DFT results

Q: What does PET-OMat-S (machine-learned potential) give for WMoRh2 (Pmmm)?
A: The ΔE_f is -0.17 eV atom⁻¹.

Q: What does PET-OMat-S (machine-learned potential) give for Mg2PtPd (P4/mmm)?
A: The ΔE_f is -0.79 eV atom⁻¹.

Q: What does BEEF-vdW give for Li2MgZnN2 (R3m, no. 160)?
A: The ΔE_f is -0.47 eV atom⁻¹.

Task: estimate the DFT-PBEsol result for Sc2TeSe (R-3m, no. 166).
Answer: ΔE_f -1.45 eV atom⁻¹